clean (110) surface of NiAl, surface Ni atom (bonded to 6 Al and 4 Ni, and to C of the adsorbate; 0.1 Å above the adsorbate-free surface's top heavy atom) beside intact adsorbed Co(CO)3(NO), coverage 1.08 per nm² / r2SCAN on r2SCAN+rVV10 geometries / Bader charge on Ni in the ground state: -1.11 e / net Bader charge of the core-ionized nickel atom, core-hole charge included: -0.49 e
bare NiSi(010), in the setting Pnma, whose b is the shortest axis, surface Ni atom (bonded to 4 Si, and to C and Ga of the adsorbate; 0.4 Å above the adsorbate-free surface's top heavy atom) beside intact adsorbed GaEt3, coverage 0.89 per nm² / r2SCAN on r2SCAN+rVV10 geometries (remark: the thin slab distorts; the surface is metastable, as it has a lower form; partly dissociated, with a bond stretched by over 18%; at best metastable, as a reacted form is lower) / Bader charge on Ni in the ground state: -0.31 e / net Bader charge of the core-ionized nickel atom, core-hole charge included: 0.01 e
Al3Sc (Pm-3m, cubic), nickel on a scandium site at an antiphase domain boundary lying on (111), with a shift of 1/2[1-10] / r2SCAN (VASP) / Bader charge on Ni at the site closest to the fault plane: -1.7 e / minimum Ni–Al separation for the site nearest the fault plane: 2.457 Å / off-center displacement of Ni at the site closest to the fault plane: 0.52 Å / Bader charge of Ni far from the fault: -2.1 e / d_min(Ni–Al) far from the fault: 2.396 Å / Ni off-site displacement (far from the fault plane): 0.78 Å